r²SCAN predicts that TiO₂ in P4₂/mnm (tetragonal rutile crystal structure) has a Bader charge of O (on the site beside 3 Ti) of -1.18 e and a Bader charge of Ti (on the site beside 6 O) of 2.37 e.
TASK gives a Si monovacancy near the interface between Si₄O₅N₂ and Si(001) (8.9 Å into the Si from interface 2, Si coordination 4) (remark: one site in one model; shallow levels aren't counted; a nearby site is lower; a lower state of another sort isn't counted; the defect moves or rebonds away from this site; a broken-symmetry spin state) an equilibrium trap charge state with E_F at E_v of Si of 0.00 e and a stable defect charge at the n-type limit of the Si gap (E_F = E_CBM) of -2 e.
LDA gives wurtzite GaN with Mg on 16.7% of the cation sites and Nb on 8.33% of the cation sites (stress-free, one quasi-random Ga36Mg8Nb4N48 cell, lowest unconstrained path found for polarization reversal in 48 formula units) (remark: not checked against measurements) a ferroelectric switching barrier of 100.1 meV per formula unit.
r2SCAN-D4//ωB97X-D3(BJ) gives the gas-phase dissociative electron attachment e⁻ + Ni(CO)2(py) → Ni(CO)(py)⁻ + CO (py: pyridine) (remark: not checked against measurements; the double hybrid and the other functionals disagree) a thermodynamic threshold (T = 0 K) of 0.77 eV.
ωB97M-V//ωB97X-D3(BJ) predicts that gaseous GeCl2(OH2) (name: aquadichlorogermanium) has a Ge-centred 4p character of the orbital holding the additional electron in the fragmented anion of 86 %, a Cl-centred 3p character of the orbital holding the additional electron in the fragmented anion of 11 % and an excess-electron orbital RMS radius, dissociated anion of 1.9 Å.
RPBE//rev-vdW-DF2 predicts that the reaction Ir(acac)2* + O* → Ir(acac)* + CH3C(O)2CHC(CH3)O* on Ir(111) (acac: acetylacetonate) (remark: this method puts whole depositions too far uphill) has a reaction energy at infinite separation of the adsorbed species of -0.33 eV.
r²SCAN gives the Si_Al substitution in the Mo(110)/amorphous Al₂O₃/Mo(110) sandwich containing 6.2 extra O per nm² (2.9 Å from the electrode surface plane at interface 1, coordinated by 5 O, 8.9×10¹³ cm⁻²) (remark: one site in one model; includes another atom's leaving its site) a number of electrons the electrode gains from the defect, from Bader analysis of 0.38, a Si–O bond length, the shortest bond of the Si atom of 1.6 Å and a Bader charge of the Si atom of 3.33 e.
HSE predicts that regular Ga-O bond near the a-Al₂O₃/a-InGa₃Zn₂O₈ interface (1.3 Å into the amorphous Al2O3 from interface 1, total charge 0, reaction: among the atoms of Ga-O + H2, a step that breaks H-H and forms O-H and Al-H) (remark: one path at one site in one model; not checked against measurements) has a reaction energy of 0.90 eV.
LAK on r2SCAN geometries gives an In atom (bonded to 5 O; 2.75 Å from the defect) at an O vacancy holding two H (charge +2; as one H on metal and a hydroxyl; the missing O was bonded to 3 In; nearest metals In at 1.8 Å, In at 2.3 Å, In at 2.3 Å, In at 3.2 Å and In at 3.6 Å) in amorphous multicomponent oxide with In, Ga and Zn cations in a mole ratio of 10:1:1 (remark: such values missed their lab check, which had only other elements; a learned potential made the glass) a nuclear quadrupole interaction constant C_Q(¹¹⁵In) of 109 MHz.
ωB97M-V without VV10//ωB97X-D3(BJ) predicts that gaseous InH2Ph (name: dihydrido(phenyl)indium) (remark: not checked against measurements) has a mean electronic polarisability at zero frequency of 16.3 Å3.
r2SCAN on r2SCAN+rVV10 geometries gives a surface Hf atom (bonded to 6 O, and to N of the adsorbate; 1.8 Å below the adsorbate-free surface's top heavy atom) beside intact adsorbed trisilylamine on hydroxylated (1̄11) face of monoclinic-phase HfO₂ bearing 2.3 terminal and 2.3 bridging OH groups per square nanometer (coverage 0.76 × 10¹⁴ cm⁻²) a ground-state Bader charge of Hf of 2.65 e and a Bader charge of Hf with the core hole (hole charge included) of 2.79 e.
harmonic transition-state theory on rev-vdW-DF2 predicts that the reaction MoCp2Cl2* + Al* → MoCp2Cl* + AlCl* on Mo(110) (remark: this method missed its lab check on barriers; further bonds break past the saddle) has a lg(k_f/s⁻¹) at 200 °C, site-normalised, unit coverages of 12.3, a lg(k_f/s⁻¹) at 300 °C, site-normalised, unit coverages of 12.5, a lg(k_f/s⁻¹) at 400 °C, site-normalised, unit coverages of 12.6 and a log10(k_rev/s⁻¹) at 300 °C, per site at unit coverages of -13.7.
ωB97M-V//r2SCAN+rVV10 gives the reaction O-Sn(NMe2)3* + OH → O-Sn(NMe2)2(OH)* + NMe2 (ligand's substitution by a radical; following O-H* + Sn(NMe2)4 → O-Sn(NMe2)3* + HNMe2; the grafted Sn is bonded to one O of the surface) on α-cristobalite SiO₂(101) with 4.9 Q3 silanols (single Si-OH) per nm² (1.63 nm² surface cell) (remark: not checked against measurements; an electron probably moves on adsorption; the saddle may be that of another motion; the surface has already gained unpaired spins) an activation barrier from the adsorbed state of 0.28 eV and an overall barrier height, largest energy difference between any state and a later, higher one, counting desorption of 0.77 eV.
optB86b-vdW on r2SCAN geometries predicts that Na on Ti's site in TiAl3 in I4/mmm (remark: not checked against measurements) has a Na impurity formation energy, referenced to bulk Na and bulk Ti of 2.75 eV.
r2SCAN with semicore states gives an O atom (bonded to 1 In and 3 Zn at 1.91 to 2.22 Å) in amorphous multicomponent oxide with In, Ga and Zn cations in a mole ratio of 2:1:2 (defect-free, melt-quenched sample 1) (remark: such values missed their lab check; a learned potential made the glass) a ¹⁷O quadrupolar coupling constant C_Q of 1.76 MHz.
PBEsol ΔSCF on r2SCAN+rVV10 geometries gives an N atom (in C6H23HfN6Ti; bonded to 2 C and Ti; one of 3 alike) of the adsorbed product of the step Hf-N-H* + Ti(NMe2)4 → Hf-N-Ti(NMe2)3* + HNMe2 (earlier: HfCl4 binds at N-H and loses Cl as HCl, then NH3 replaces the grafted group's Cl with NH2, releasing HCl (three times)) on NH₂- and NH-covered beta-phase Si₃N₄(0001) (6.0 and 6.0 per nm², respectively) (coverage 0.67 × 10¹⁴ cm⁻²) (remark: its lab check passed, but had no case like this; the product may have lower forms) an E_B(N 1s) (adsorbate-free surface E_vac = 0, calibrated to one experimental line) of 401.17 eV and a XPS chemical shift of N 1s from the substrate component of 0.62 eV.